Computed values

Formula & Space group & Case & Method & Remark & Result \\
\hline
SrTiSb2 & R-3m & (11-20) surface, 4.1 Å film & WC & doubtful: it includes the strain energy of another functional's geometry & E$_{surf}$ 0.65 J m-2 \\
CoAl$_{3}$ & P$\bar{3}$m1 & neutral aluminum vacancy (3-fold site), 36-atom supercell, Al-rich conditions & PBEsol & - & formation energy 1.51 eV \\